DFT results

| formula | symmetry | functional | density of states at the Fermi level [per eV per atom] |
|---|---|---|---|
| B$_4$LuTa | Immm | r2SCAN | 0.12 |
| CaRu$_2$Sb$_3$ | Cmcm | r2SCAN | 0.48 |